First-principles data

Q: What does PET-OMAD-S+D3(BJ) (machine-learned potential) give for YPbPI2 in P-6m2 (at 4 GPa)?
A: The lowest optical phonon at the zone centre (negative if imaginary) is -172.3 cm⁻¹.

Q: What does PBEsol give for alpha-cesium tin triiodide (+2.4% [111] uniaxial strain)?
A: The energy relative to the unstrained cell is 0.941 meV/atom and the uniaxial stress, positive in tension is 0.275 GPa.